First-principles data

compound  symmetry  system  method  cell volume per atom [Å³ per atom]
InSSb3Te5  Cm  -  r²SCAN+D3(BJ)-ATM  31.5
Al2Nb2Ti  P4/mbm  -  mBEEF  16.8
ClF3H2Na2  Pm  -  r²SCAN+D3(BJ)-ATM  13.7
Bi2O2S  Fmmm  -  OFR2  17.4
Au2KPSe4  I222  pressure: 4.5 GPa  DFT-HSE06  24.4
CuSi2P3  Imm2  -2% biaxial strain in the (100) plane  DFT-r2SCAN  17.3
Se4Te2W3  P-3m1  -  DFT (LDA)  21.3
AgIrMg4Sn2  P-6m2  -  DFT-r2SCAN  20.2
Ba3S4Sr  P4/mmm  -  vdW-DF  33.4
Mg2PbSe4Zn  Pm  -  BEEF-vdW  28.9
BaNi2Cd  R-3m  -  MACE-MPA-0 (machine-learned potential)  23.7
Sn2PbSi  P3m1  -  PET-OMat-S (machine-learned potential)  33.7
chalcopyrite CuGaTe2  I-42d  -  DFT-HSE06  27.6
Mg2Cd2Zn2Te5Se  C2  -  DFT-PBEsol  30.6
AgAu4Sn3  Pmm2  -  DFT-HSE06  22.2
C2CdNiO6  R-3  -  DFT-PBEsol  10.0
BBrO3Pb2  P321  -  DFT (LDA)  19.3
Cs2ScBiTe4  P2/m  -  SCAN  38.6
SSn6Te5  P-3m1  pressure: 3 GPa  optB88-vdW  29.6
AlMgScY  F-43m  -  SevenNet-0 (machine-learned potential)  23.0
CdSnZn2Te4  I-4  -  vdW-DF-cx  34.4
Cd2Sn2As2BiSb  C2  -  SevenNet-l3i5+D3(BJ) (machine-learned potential)  31.5
kesterite Ag2GeS4Zn  -  -  DFT-HSE06  21.8
Pb5Se4Te  R-3m  -  DFT-r2SCAN  30.5